Crystal; Space group; Method; Vibrational free energy F_vib at T = 50 K [meV atom⁻¹]; Vibrational free energy F_vib at T = 100 K [meV atom⁻¹]; Vibrational free energy F_vib at T = 200 K [meV atom⁻¹]; Vibrational free energy F_vib at T = 298 K [meV atom⁻¹]; Vibrational free energy F_vib at T = 600 K [meV atom⁻¹]; Vibrational free energy F_vib at T = 1000 K [meV atom⁻¹]
Ca3ZnON2; P4/mmm; r2SCAN; 54; 53; 43; 24; -72; -257
CuMgRhO4; Imma; r2SCAN; 70; 69; 63; 49; -27; -184
SrCa2S3; Immm; r2SCAN; 34; 32; 16; -11; -134; -357
SrScIrO6; P312; r2SCAN; 63; 60; 50; 31; -63; -242